DFT results

Nb$_3$TiB$_2$Sn$_2$ (P3m1) by PBEsol -> heat of formation -0.53 eV/atom
Mn$_2$FeNi$_9$ (P-3m1) by HSE06 -> heat of formation -0.27 eV/atom
Ba$_2$Ir$_2$Al$_7$Sn (P2/m) by PBEsol -> heat of formation -0.46 eV/atom
Pd$_2$Cu$_7$Sn$_3$ (P3m1) by LDA (remark: doubtful: it includes the strain energy of another functional's geometry) -> heat of formation -0.07 eV/atom
Mn$_{16}$GaGe (C2/m) by r2SCAN-L (remark: doubtful: it includes the strain energy of another functional's geometry) -> heat of formation 0.12 eV/atom
CSe$_2$ (carbon diselenide) (P4$_2$/mnm), started as P41212 by HSE06 (remark: doubtful: it includes the strain energy of another functional's geometry) -> heat of formation 0.72 eV/atom
SnF$_3$Br (Pmmn) by PET-MAD-S 1.6+D3(BJ) (machine-learned potential) -> heat of formation -2.13 eV/atom
KCu$_2$PO$_4$ (I-42m) by PBEsol -> heat of formation -1.50 eV/atom
Ge$_2$Sb$_2$Se$_5$ (P3m1) by rev-vdW-DF2 -> heat of formation -0.22 eV/atom
MoTaSeTe$_3$ (P3m1) by LDA (remark: doubtful: it includes the strain energy of another functional's geometry) -> heat of formation -0.34 eV/atom
AlNi$_5$ (Cmmm) by SevenNet-0 (machine-learned potential) -> heat of formation -0.29 eV/atom
Rb$_4$CdZnSn$_2$ (C2/m) by LDA -> heat of formation -0.20 eV/atom